DFT results

Calculations on PtGe3SSe3 [R3m, no. 160] with PBEsol (remark: doubtful: it includes the strain energy of another functional's geometry) yield a formation energy of -0.17 eV atom⁻¹.
With PBEsol, we obtain for Pb4C3Ge [Cm, no. 8] a formation energy of 0.82 eV atom⁻¹.
Calculations on CuAlAsBr [I2_12_12_1, no. 24] with LDA (remark: doubtful: it includes the strain energy of another functional's geometry) yield a formation energy of -0.28 eV atom⁻¹.
With PBEsol, we obtain for Sr2CuTl2O6 [Cmce] a formation energy of -1.55 eV atom⁻¹.
Calculations on MgOsP2 [R3m, no. 160] with PBE yield a formation energy of 0.00 eV atom⁻¹.
With SevenNet-0 (machine-learned potential), we obtain for MgZnTe2 [Cm, no. 8] a formation energy of -0.69 eV atom⁻¹.
Calculations on Ni2SeS [P-6m2, no. 187] with PBE yield a formation energy of -0.24 eV atom⁻¹.
With PBE+D3(BJ), we obtain for Sn4S3Se3Te2 [Pm, no. 6] a formation energy of -0.34 eV atom⁻¹.
With SevenNet-0 (machine-learned potential), we obtain for silica [C2/c, no. 15] a formation energy of -2.84 eV atom⁻¹. When SiO2 (alpha, P3121) is measured, the formation enthalpy is -910.94 kJ/mol (298 K).
With MACE-MPA-0 (machine-learned potential), we obtain for AgAl5 [C2/m, no. 12] a formation energy of 0.00 eV atom⁻¹.
With vdW-DF-cx, we obtain for GeBi2Sb2Se7 [P3m1, no. 156] (remark: doubtful: it includes the strain energy of another functional's geometry) a formation energy of -0.35 eV atom⁻¹.
Calculations on Ge2Si5C5 [P3m1, no. 156] with SCAN (remark: doubtful: it includes the strain energy of another functional's geometry) yield a formation energy of 0.56 eV atom⁻¹.
Calculations on AgLiNb2O6 [R3, no. 146] with WC yield a formation energy of -2.32 eV atom⁻¹.
With PBE, we obtain for PZT 50/50 [P4/mmm, no. 123] (remark: doubtful: it includes the strain energy of another functional's geometry) a formation energy of -2.33 eV atom⁻¹.
With r2SCAN, we obtain for Li6CSe [P-6m2, no. 187] (remark: doubtful) a formation energy of -0.34 eV atom⁻¹.
With r²SCAN+rVV10, we obtain for PtCoGe [F-43m, no. 216] (remark: doubtful: it includes the strain energy of another functional's geometry) a formation energy of -0.13 eV atom⁻¹.
Calculations on nickel monosilicide [Fm-3m, no. 225] with optB86b-vdW yield a formation energy of 0.01 eV atom⁻¹. In experiments on NiSi (Pnma), the formation enthalpy is -89.9 kJ/mol, or -0.466 eV/atom (298 K).
Calculations on Sc3AlN4 [Pmmm, no. 47] with optB88-vdW (remark: doubtful: it includes the strain energy of another functional's geometry) yield a formation energy of -2.18 eV atom⁻¹.
Calculations on InGa3Al3Sb7 [Cm, no. 8] with PBE (remark: doubtful: it includes the strain energy of another functional's geometry) yield a formation energy of -0.16 eV atom⁻¹.
Calculations on CoNi2OF4 [Cmc2_1, no. 36] with PBE+U yield a formation energy of -1.99 eV atom⁻¹.
With PBE, we obtain for PbSrNb2O6 [I-42m, no. 121] a formation energy of -2.40 eV atom⁻¹.
With rev-vdW-DF2, we obtain for MoPF [P-6m2, no. 187] a formation energy of -0.65 eV atom⁻¹.
With PET-MAD-S 1.6 (machine-learned potential), we obtain for Hg2PI [R3m, no. 160] (remark: doubtful: it includes the strain energy of another functional's geometry) a formation energy of -0.12 eV atom⁻¹.
With PBE, we obtain for Mo4MnSi3 [I4/mcm, no. 140] a formation energy of -0.41 eV atom⁻¹.